crystal & space group & system & functional & result & expt. \\
\hline
calcium magnesium oxide & Pmmn, #59 & +0.8% biaxial strain in the (001) plane & r2SCAN & calculated smallest direct gap 5.041 eV & - \\
Cs4AuBr3 & Cmmm, #65 & - & vdW-DF-cx & calculated smallest direct gap 3.704 eV & - \\
Ba3SiS4O & R3m, #160 & - & MN12-SX & calculated smallest direct gap 3.562 eV & - \\
AgInI4 & I-4, #82 & at 3 GPa & HISS & calculated smallest direct gap 2.889 eV & - \\
Ca2ScNbO6 & R-3, #148 & - & PBEsol & calculated smallest direct gap 3.314 eV & - \\
HfZrN2O & I4mm, #107 & at 3 GPa & LDA & calculated smallest direct gap 2.012 eV & - \\
SrZrSi2O7 & C2, #5 & on the lattice of SrZrGe2O7 & r2SCAN50 & calculated smallest direct gap 9.715 eV & - \\
InAl3P2As2 & Cm & - & HSE06 & calculated smallest direct gap 2.492 eV & - \\
cadmium selenide & R3m, #160 & -2% uniaxial strain along [1-100] & HSE06 & calculated smallest direct gap 1.471 eV; energy relative to the unstrained cell 1.648 meV/atom; uniaxial stress, positive in tension -0.893 GPa & unstrained CdSe (P63mc): band gap 1.8 eV (295 K) \\
SnCd4Se5 & I-4, #82 & - & B3LYP & calculated smallest direct gap 2.499 eV & - \\
Ca2SnGeSe4 & P2/m, #10 & -1.5% biaxial strain in the (001) plane & LDA & calculated smallest direct gap 0.867 eV & - \\
MgPb5ZnTe7 & R3m, #160 & - & r2SCAN+rVV10 & calculated smallest direct gap 1.080 eV & - \\